Simulation summary

B3LYP-D4/C-PCM run on ZrO₂ model cluster Zr(OH)₃-OZr(OH)₃ at the first transition state of its zirconium–oxygen bond cleavage by H₃PO₄ in aqueous medium, no further explicit waters, etchant at 1 mol/L, a path on which the metal first binds the new group; at this point: Zr-O forms finished: d(Zr–O) for the bond to the leaving group = 1.972 Å, magnitude of the imaginary vibrational frequency = 90 1/cm, r(Zr–O, forming) = 3.149 Å, angle between the incoming and leaving groups at the reaction center = 80 deg